Calculated properties

adsorbate-free β-Ga2O3(010), etch step HCl(g) → Cl (on 2 Ga) + H (on 1 O) (HCl splitting its H-Cl bond, starting over Ga and O), supercell cross-section 1.37 nm²
functional: RPBE//r2SCAN+rVV10
remark: not checked against measurements; the surface is metastable, as it has a lower form
reaction energy (from the separated reactants to the product): -1.81 eV
energy of the same dissociation (from the separated reactants to its lowest product found, which may be bonded otherwise than in the equation): -1.91 eV

hexagonal La2O3(0001) hydroxylated to 10.0 OH groups/nm², surface O atom (bonded to 2 La, and to Ta of the adsorbate; 0.1 Å above the adsorbate-free surface's top heavy atom) beside the adsorbed product of the step O-H* + Ta(NMe2)5 → O-Ta(NMe2)4* + HNMe2, adsorbed at a surface density of 0.83 × 10¹⁴ per cm²
functional: r2SCAN ΔSCF on r2SCAN+rVV10 geometries
remark: its lab check passed, but had no case like this; one of several forms of this termination; the surface is metastable, as it has a lower form; the substrate's O line converged slowly; the product may have lower forms
initial-state part of the O 1s shift (relative to the substrate's own line): 0.63 eV

initially bare Nb(110), after adsorbing 9.8 N per nm², reaction NH3(g) → N(surface) + 3/2 H2(g), 0.92 nm² cell
functional: RPBE//r2SCAN+rVV10
remark: r2SCAN+rVV10 missed its lab check; a rebuilt layer, which a real surface needn't reach
mean reaction energy (from zero up to this coverage): -1.30 eV

monoclinic HfO2, yttrium-tin pair (Y_Hf–Sn_Hf), minimum-energy configuration at every charge state
functional: HSEsol
remark: the supercell may bias an open shell's anisotropy; not checked against measurements
slope of the formation energy with tensile biaxial strain in the (001) plane (charge 0): -91 meV/%
slope of the formation energy with tensile strain under uniaxial stress along [100] (charge 0): -22 meV/%